DFT results

amorphous SiO2 with 4.1 OH per nm², reaction O-[C5H13O2Si]* + Mo(NtBu)2(NMe2)2 → O-Mo(NtBu)2(NMe2)* + [C5H13O2Si]NMe2 (Mo(NtBu)2(NMe2)2 = bis(tert-butylimido)bis(dimethylamido)molybdenum) at a full inhibitor layer of trimethoxy(propyl)silane (bound by Si(nPr)(OMe)3 + H* → SiC5H13O2* + CH4O; 2.8 per nm²), less one molecule per cell,, 1.45 nm² cell, gas at 10 Pa / transition-state theory on ωB97M-V//r²SCAN+rVV10 (remark: not checked against measurements; an unconfirmed saddle; one patch of a glass that a learned potential made; the separated products may be too high; the slab has a lower form; with estimated vibrations) / log10 of the net rate per site in s⁻¹ at 150 °C, ignoring competing reactions: -19.3 / log10 of the net rate per site in s⁻¹ at 250 °C, ignoring competing reactions: -16.8 / log10 of the net rate per site in s⁻¹ at 350 °C, ignoring competing reactions: -15.0